Computed values

Nb2Sn4S6Se5Cl (P3m1), far pair by rVV10 -> interaction energy of the pair (negative for attraction) 0.303 eV
CuPt2 (P3m1, no. 156), Mn_Cu (next to 3 Cu and 9 Pt), 1/12 substitution by HSE06 -> density of states within about 0.4 eV of the Fermi level 0.507 states/eV per atom, spin polarisation near the Fermi level 0.05 %, net spin moment of the cell 4.915 μB, largest spin moment on one atom 4.421 μB